1. W substituting for Ga, with H added, near the a-Al2O3/a-InGa3Zn2O8 interface, 6.3 Å into the amorphous InGa3Zn2O8 from interface 1: r²SCAN (remark: one site in one model; the glass itself may hold the carrier; includes a wider rearrangement of the stack; an unsure charge correction; the same calculation in HSE06 missed its lab check) transition level above valence band of amorphous InGa3Zn2O8 (+4/+3) 1.71 eV
2. V_O with added S near the a-HfO2/a-InGa3Zn2O8 interface, 0.2 Å into the amorphous HfO2 from interface 1: HISS (remark: one site in one model; one charge is only metastable; the glass itself may hold the carrier; includes a wider rearrangement of the stack; the same calculation in HSE06 missed its lab check) transition level above valence band of amorphous InGa3Zn2O8 (+2/+1) 4.12 eV